Task: estimate the r2SCAN result for Ba8RhPtAu2 in P2/m.
Answer: Au quadrupolar coupling constant CQ (absolute value) 101 MHz and highest ν_NQR(Au) 52.3 MHz

Task: estimate the r2SCAN result for tetragonal Cr-Au-Sn compound CrAuSn4 in #124.
Answer: Au quadrupolar coupling constant CQ (absolute value) 70.6 MHz and highest ν_NQR(Au) 35.3 MHz

Q: What does r2SCAN give for ScAu2Al in P63/mmc?
A: The Au quadrupolar coupling constant CQ (absolute value) is 9.57 MHz and the highest ν_NQR(Au) is 4.79 MHz.

Q: What does r2SCAN give for orthorhombic Li-Ir-Pt compound LiIrPt2 in #65?
A: The Ir quadrupolar coupling constant CQ (absolute value) is 107 MHz, the highest ν_NQR(Ir) is 55.3 MHz, the Pt-site Vzz is 10.4 ×10²¹ V/m² and the EFG asymmetry parameter η at the Pt site is 0.24.

Q: What does r2SCAN give for Mn2Pd5Au in Pbam?
A: The Au quadrupolar coupling constant CQ (absolute value) is 108 MHz and the highest ν_NQR(Au) is 54.6 MHz.

Task: estimate the r2SCAN+rVV10 result for orthorhombic potassium barium mercury antimonide (K2BaHgSb2) in #26.
Answer: Hg quadrupolar coupling constant CQ (absolute value) 142 MHz and highest ν_NQR(Hg) 75.8 MHz

Q: What does r2SCAN give for orthorhombic Ta-Mo-Ir-Pt compound TaMoIrPt in #47?
A: The Mo quadrupolar coupling constant CQ (absolute value) is 1.88 MHz, the highest ν_NQR(Mo) is 0.553 MHz, the Ir-site Vzz is -8.54 ×10²¹ V/m², the EFG asymmetry parameter η at the Ir site is 0.19, the Ir quadrupolar coupling constant CQ (absolute value) is 168 MHz and the highest ν_NQR(Ir) is 84.8 MHz.

Task: estimate the r2SCAN result for monoclinic bismuth iridium sulfide (BiIrS) in #14.
Answer: Ir quadrupolar coupling constant CQ (absolute value) 129 MHz and highest ν_NQR(Ir) 69.1 MHz

Task: estimate the r2SCAN+rVV10 result for orthorhombic SnHgCu2Te2S2 in #42.
Answer: Hg quadrupolar coupling constant CQ (absolute value) 49.7 MHz and highest ν_NQR(Hg) 24.9 MHz

Q: What does r2SCAN give for monoclinic lithium magnesium osmium oxide (Li3Mg2OsO6) in #12?
A: The Os quadrupolar coupling constant CQ (absolute value) is 66.2 MHz and the highest ν_NQR(Os) is 34.1 MHz.

Q: What does r2SCAN give for hexagonal titanium copper gold nitride (Ti4CuAuN2) in #187?
A: The Au quadrupolar coupling constant CQ (absolute value) is 457 MHz and the highest ν_NQR(Au) is 229 MHz.

Q: What does r2SCAN give for tetragonal Sr-Mg-Ir compound SrMg8Ir4 in #139?
A: The Ir quadrupolar coupling constant CQ (absolute value) is 811 MHz and the highest ν_NQR(Ir) is 409 MHz.

Q: What does r2SCAN give for HfPd6Au in P4/mmm?
A: The Au quadrupolar coupling constant CQ (absolute value) is 22.4 MHz and the highest ν_NQR(Au) is 11.2 MHz.

Task: estimate the r2SCAN result for SrPdPt2Ga2 in P-3m1.
Answer: Pd quadrupolar coupling constant CQ (absolute value) 5.60 MHz, highest ν_NQR(Pd) 1.68 MHz, Pt-site Vzz 14.7 ×10²¹ V/m² and EFG asymmetry parameter η at the Pt site 0.00

Task: estimate the r2SCAN+rVV10 result for orthorhombic BaAuCmSe3 in #63.
Answer: Au quadrupolar coupling constant CQ (absolute value) 117 MHz and highest ν_NQR(Au) 65.3 MHz

Task: estimate the r2SCAN result for cubic Ca-Mg-Au compound Ca4MgAu in #216.
Answer: Au quadrupolar coupling constant CQ (absolute value) 221 MHz and highest ν_NQR(Au) 110 MHz

Q: What does r2SCAN give for La2IrPt3As4 in P-4m2?
A: The Ir quadrupolar coupling constant CQ (absolute value) is 381 MHz and the highest ν_NQR(Ir) is 191 MHz.

Task: estimate the r2SCAN result for monoclinic Ni-Cu-Au compound NiCu8Au2 in #12.
Answer: Au quadrupolar coupling constant CQ (absolute value) 25.9 MHz and highest ν_NQR(Au) 13.1 MHz

Q: What does r2SCAN give for orthorhombic lanthanum rhodium iridium boride (La2Rh3Ir2B4) in #69?
A: The Ir quadrupolar coupling constant CQ (absolute value) is 330 MHz and the highest ν_NQR(Ir) is 166 MHz.

Q: What does r2SCAN give for hexagonal Cs-Ba-Hg compound CsBaHg4 in #191?
A: The Hg quadrupolar coupling constant CQ (absolute value) is 229 MHz and the highest ν_NQR(Hg) is 114 MHz.

Task: estimate the r2SCAN result for monoclinic rubidium mercury fluoride (RbHgF5) in #12.
Answer: Hg quadrupolar coupling constant CQ (absolute value) 334 MHz and highest ν_NQR(Hg) 167 MHz

Q: What does r2SCAN give for orthorhombic Ni-Pd-Au compound NiPd6Au2 in #69?
A: The Au quadrupolar coupling constant CQ (absolute value) is 57.6 MHz and the highest ν_NQR(Au) is 28.9 MHz.

Task: estimate the r2SCAN result for tetragonal barium iridium nitride (Ba2IrN2) in #139.
Answer: Ir quadrupolar coupling constant CQ (absolute value) 1495 MHz and highest ν_NQR(Ir) 747 MHz

Task: estimate the r2SCAN result for orthorhombic Sr-Ni-Au-In compound Sr2NiAuIn4 in #38.
Answer: Au quadrupolar coupling constant CQ (absolute value) 120 MHz and highest ν_NQR(Au) 63.8 MHz

Task: estimate the r2SCAN result for orthorhombic Ti-Ta-Ir compound TiTa2Ir in #40.
Answer: Ir quadrupolar coupling constant CQ (absolute value) 80.3 MHz and highest ν_NQR(Ir) 44.6 MHz

Q: What does r2SCAN give for orthorhombic La-Mg-Pd-Au compound La2Mg4PdAu in #38?
A: The Au quadrupolar coupling constant CQ (absolute value) is 390 MHz and the highest ν_NQR(Au) is 197 MHz.

Task: estimate the r2SCAN+rVV10 result for BaAu2Bi2 in I4/mmm.
Answer: Au quadrupolar coupling constant CQ (absolute value) 324 MHz and highest ν_NQR(Au) 162 MHz

Task: estimate the r2SCAN result for tetragonal AlZnIr2Co2Hf2 in #115.
Answer: Ir quadrupolar coupling constant CQ (absolute value) 27.9 MHz and highest ν_NQR(Ir) 15.5 MHz

Task: estimate the r2SCAN result for orthorhombic Mg-Ir-Ga compound MgIr2Ga3 in #65.
Answer: Ir quadrupolar coupling constant CQ (absolute value) 204 MHz and highest ν_NQR(Ir) 102 MHz

Q: What does r2SCAN give for rhombohedral cobalt gold selenide (CoAuSe2) in #166?
A: The Au quadrupolar coupling constant CQ (absolute value) is 535 MHz and the highest ν_NQR(Au) is 267 MHz.

Task: estimate the r2SCAN result for cubic lanthanum iridium oxide (La4Ir6O19) in #197.
Answer: Ir quadrupolar coupling constant CQ (absolute value) 533 MHz and highest ν_NQR(Ir) 269 MHz

Task: estimate the r2SCAN result for Ba6Os2ON6 in R-3.
Answer: Os quadrupolar coupling constant CQ (absolute value) 786 MHz and highest ν_NQR(Os) 394 MHz